First-principles data

r2SCAN ΔSCF on r2SCAN+rVV10 geometries run on fluorinated m-HfO₂(1̄11) at a coverage of 18.3 F atoms nm⁻², surface Hf atom (bonded to 5 F and 2 O, and to C of the adsorbate; 0.8 Å below the adsorbate-free surface's top heavy atom) beside intact adsorbed MgCp2, surface coverage 0.76 nm⁻² (remark: its lab check passed, but had no case like this; the surface is metastable, as it has a lower form; partly dissociated, with a bond stretched by over 18%; its calibration, in a metal, may not carry over; a bond of the surface opens; less sure, as electrons probably drifted into a level that the hole pulls down; less sure for a transition metal in a compound) finished: E_B(Hf 4f7/2) (adsorbate-free surface E_vac = 0, calibrated to one experimental line) = 25.19 eV